| compound | space group | system | theory | remark | γ_surf [J m-2] |
|---|---|---|---|---|---|
| BC18O2F15(1 1 0) surface | P-1, no. 2 | - | r2SCAN+rVV10 | - | 0.1 |
| Mo3N5(0 1 1) surface | Cmcm, no. 63 | - | r2SCAN+rVV10 | - | 1.1 |
| Nb5WOs2(02-21) surface | R-3m, no. 166 | - | DFT (r2SCAN) | - | 3.1 |
| V3RuSi8 | P4/mmm | (111) surface | DFT-LDA | - | 2.4 |
| LiAlC(1 1 1) surface | F-43m, no. 216 | - | DFT (r2SCAN) | may be polar | 2.0 |
| chalcopyrite CuInS2 | I-42d | (110) surface | DFT (r2SCAN) | - | 0.5 |
| Ag3VTe4(2 1 1) surface | P-43m, no. 215 | - | r2SCAN+rVV10 | may be polar | 0.5 |
| Si3As2H6 | I213 | (211) surface | DFT (r2SCAN) | may be polar | 0.3 |
| Cd14TiTe16(1 1 0) surface | P-42m, no. 111 | - | r2SCAN+rVV10 | - | 0.4 |
| Ca2Cu2Ga(1 0 0) surface | Immm, no. 71 | - | DFT (r2SCAN) | - | 0.8 |
| MgGa2Te4 | I-4 | (100) surface | r2SCAN+rVV10 | - | 0.5 |
| RbNb3Mo2O14 | P-3m1 | (0001) surface | DFT (r2SCAN) | - | 0.1 |
| B5C6N5(1 3 0) surface | Cc, no. 9 | - | DFT (r2SCAN) | may be polar | 1.9 |
| Pb2Pa2O7(1 0 0) surface | Fd-3m, no. 227 | - | DFT (r2SCAN) | - | 0.8 |
| niobium(IV) oxide(1 1 2) surface | P21/c, no. 14 | - | DFT (r2SCAN) | - | 1.1 |
| BaY2Te4(1 1 1) surface | I-42d, no. 122 | - | r2SCAN+rVV10 | perhaps lowered by a distortion | 0.6 |
| InTe3(1 1 3) surface | P4/nmm, no. 129 | - | r2SCAN+rVV10 | - | 0.4 |
| TiTa2Co2CuInSn2(0 3 1) surface | Imm2, no. 44 | spin-unpolarized | DFT (r2SCAN) | may be polar | 2.0 |
| Na2Li3Fe5O10(1 1 0) surface | Pna21, no. 33 | - | r2SCAN+U+rVV10 | may be polar | 1.4 |
| Ni9SiTe2 | P4mm | (001) surface | DFT (r2SCAN) | - | 0.1 |
| TiNb2Co2NiSi3 | P21/c | (100) surface, no spin | DFT (r2SCAN) | - | 2.7 |
| Ga3AsSe3(3 1 0) surface | Cm, no. 8 | - | r2SCAN+rVV10 | - | 0.7 |
| SrCa2SbI3(1 1 0) surface | P4/mmm, no. 123 | - | DFT (r2SCAN) | - | 0.4 |
| Zr2Ni6Rh | C2/m | (001) surface | DFT (r2SCAN) | - | 2.3 |
| NaCaBiWO6(1 1 0) surface | Pna21, no. 33 | - | DFT (r2SCAN) | - | 0.4 |
| NiAs-type palladium monoantimonide(11-20) surface | - | - | DFT (r2SCAN) | - | 0.8 |
| Nb2Ag2Hg7Pb5S4 | Pm | (001) surface | DFT (r2SCAN) | - | 0.1 |
| Ba4Pt2Bi(3 1 0) surface | I-42d, no. 122 | - | r2SCAN+rVV10 | perhaps lowered by a distortion | 0.6 |
| PdPt5(1 1 1) surface | Cmmm, no. 65 | - | DFT (r2SCAN) | - | 1.9 |
| FeNi2Rh | P4/mmm | (221) surface | DFT (r2SCAN) | - | 2.4 |
| GaAlGeO5 | Pnma | (015) surface | DFT (r2SCAN) | perhaps lowered by a distortion | 1.5 |
| Th2O2Se(10-14) surface | P-3m1, no. 164 | - | DFT (r2SCAN) | - | 0.8 |